First-principles data

Crystal & Symmetry & Method & Cell volume per atom [Å3/atom] \\
\hline
Mo1 Nb2 Zn6 & P63/mmc, no. 194 & DFT (r2SCAN) & 14 \\
Ta9B19N25 & P3 & DFT (r2SCAN) & 8 \\